DFT results

HSE06 on r²SCAN+rVV10 geometries run on free-standing (011) slab of polar orthorhombic (Pca21) ZrO2 with 8 cation layers, polar axis c, with 1 × (O replaced by N on the positive face and H⁺ added on the negative face) per 38 Å² cell (remark: not checked against measurements; sensitive to the arrangement of H; the k-mesh can miss a band edge) finished: IP of the P+ surface = 6.49 eV, ionization potential (IP) of the negative polar face = 6.22 eV, E_vac − E_CBM at the positive polar face = 1.83 eV, P− surface electron affinity = 1.57 eV, theoretical band gap E_g (counting any surface states) = 4.65 eV
HSE06 on r²SCAN+rVV10 geometries run on free-standing HfO2 slab (parent phase: monoclinic P21/c, orientation: (001), cation layers: 6), with 1 H2O taken up on each face per 26 Å² cell (remark: this method missed its lab check; sensitive to the arrangement of H; the k-mesh can miss a band edge) finished: average bulk-referenced IP of the two surfaces = 7.84 eV
one-shot HSE06 on r²SCAN+rVV10 orbitals and geometries run on unsupported (010) nanosheet comprising 8 cationic layers of orthorhombic Pbcn-Hf0.5Zr0.5O2, indexed on a 4.9 × 5.7 × 5.2 Å cell, Hf and Zr in alternate planes, bare (remark: not checked against measurements; the k-mesh can miss a band edge) finished: ionization potential (IP) at the face with the higher vacuum level = 8.03 eV, depth of the valence band maximum below the lower of the two surface vacuum levels = 7.55 eV, χ (face with higher E_vac) = 3.08 eV, electron affinity relative to the lower of the film's two vacuum levels = 2.60 eV, theoretical band gap E_g (counting any surface states) = 4.95 eV
one-shot HSE06 on r²SCAN+rVV10 orbitals and geometries run on free-standing brookite TiO2 nanosheet with (010) faces and 8 cation layers, indexed on a 9.2 × 5.4 × 5.1 Å cell, bare (remark: this method missed its lab check; the k-mesh can miss a band edge) finished: average bulk-referenced IP of the two surfaces = 8.14 eV
one-shot HSE06 on r²SCAN+rVV10 orbitals and geometries run on a free-standing (110) film of 7 cation layers cut from rock salt (Fm-3m) AlN, bare (remark: this method missed its lab check; the k-mesh can miss a band edge) finished: average bulk-referenced IP of the two surfaces = 6.19 eV
one-shot HSE06 on r²SCAN+rVV10 orbitals and geometries run on free-standing rock-salt (Fm-3m) MgO(100) slab with 5 cation layers, bare (remark: not checked against measurements; the k-mesh can miss a band edge) finished: ionisation energy (mean of both faces) = 6.26 eV, EA (average of both surfaces) = 1.19 eV, theoretical band gap E_g (counting any surface states) = 5.06 eV